{"formula": "diffusion of the interstitial C along the coincidence interface of IrAl(110) with O-terminated α-quartz SiO2(0001)", "case": "10:6 coincidence cell, rotation angle 0°, SiO2 strained by 1.4% and -0.6%", "xc": "r2SCAN", "remark": "this method missed its lab check; an idealized interface", "segregation energy from the same defect in bulk IrAl (negative if bound) [eV]": -4.98}